DFT results

r2SCAN gives IrPd6Pt9P2 in Cm a magnetic moment per atom of 0.00 μB/atom. rev-vdW-DF2 gives Cu3AlO2 in P-3m1 a cell volume per atom of 10.8 A^3/atom. r2SCAN+rVV10 gives Pb5O3(CO3)2 in P2_1/c a ρ of 7.13 g/cm^3, an energy relative to the most stable decomposition products of 31 meV per atom and an E_coh of 4.95 eV atom⁻¹. HSE06 predicts that MoO2Br2 in Cc has a theoretical band-gap energy of 2.13 eV.